First-principles data

Nb5AsTe2 (P1), dopant pair: middle by PET-MAD-S 1.6 (machine-learned potential) → pair association energy (negative favors association) -0.138 eV
Y2Nb16C9 (C2/m), middle pair by HSE06 hybrid DFT (remark: doubtful: it includes the strain energy of another functional's geometry) → pair association energy (negative favors association) -0.164 eV
HfZr9Ga6O2 (P1), two solute atoms far from each other by optPBE-vdW (remark: doubtful: it includes the strain energy of another functional's geometry) → pair association energy (negative favors association) -0.124 eV
Mg2Cd4Zn2PTe7 (Cm), close pair by DFT (PBEsol) (remark: doubtful: the reference from which the result counts may be unsound) → pair association energy (negative favors association) -0.177 eV
Ta7PbW8 (Amm2), middle pair by HSE06 hybrid DFT (remark: doubtful: it includes the strain energy of another functional's geometry) → pair association energy (negative favors association) -0.005 eV
Ga8PGeAs5Sb (P1), pair in the close arrangement by HSE06 hybrid DFT (remark: doubtful: it includes the strain energy of another functional's geometry) → pair association energy (negative favors association) -0.073 eV
Ga6Al3As5TeSb3 (P3), far pair by r²SCAN+D3(BJ)-ATM → pair association energy (negative favors association) -0.007 eV
Mg4Sc4Sn4PN11 (P1), two solute atoms far from each other by PET-OMAD-S (machine-learned potential) → pair association energy (negative favors association) -0.626 eV
Na2H6N4C4O5F (Cm), dopant pair: middle by r2SCAN meta-GGA (remark: doubtful: it includes the strain energy of another functional's geometry) → pair association energy (negative favors association) -0.588 eV
Pd18Tl2In25 (R3m), two solute atoms far from each other by HSE06 hybrid DFT (remark: doubtful: it includes the strain energy of another functional's geometry) → pair association energy (negative favors association) 0.006 eV
Zn6AgTi7O21 (P1), pair in the close arrangement by r²SCAN+D3(BJ) → pair association energy (negative favors association) -0.285 eV
Pd13Pt2Au18 (P1), dopant pair: middle by EAM (force field) → pair association energy (negative favors association) 0.040 eV
Pd8TaIn7 (I4mm), pair in the close arrangement by HSE06 hybrid DFT (remark: doubtful: it includes the strain energy of another functional's geometry) → pair association energy (negative favors association) -0.359 eV
Ti4TaW13 (Cm), dopant pair: middle by HSE06 hybrid DFT (remark: doubtful: it includes the strain energy of another functional's geometry) → pair association energy (negative favors association) 0.058 eV
TaMo11Ir4 (Immm), pair in the close arrangement by HSE06 hybrid DFT (remark: doubtful: it includes the strain energy of another functional's geometry) → pair association energy (negative favors association) 0.397 eV
Nb2Pt2S7Br (P3m1), dopant pair: middle by MS-PBEl (remark: doubtful: it includes the strain energy of another functional's geometry) → pair association energy (negative favors association) 1.311 eV